## amorphous-phase InGaZnO<sub>4</sub>, O atom (bonded to 4 Zn; 2.61 Å from the defect) at interstitial H (charge -1; as H on metal; nearest metals Zn at 1.7 Å, Ga at 1.8 Å, Zn at 2.7 Å, Ga at 2.9 Å and Zn at 3.0 Å)
HSE06 on r2SCAN geometries results
remark: such values missed their lab check; a learned potential made the glass; usually not the lowest form at this charge
quadrupole coupling C_Q of ¹⁷O: 2.20 MHz